Simulation summary

## BaMg2P2 (Pnma)
DFT (r2SCAN) results
mean atomic volume: 24.3 Å3/atom

## Nb4Ni6Sn5 (I-4)
DFT-PBE results
formation energy per atom: -0.23 eV/atom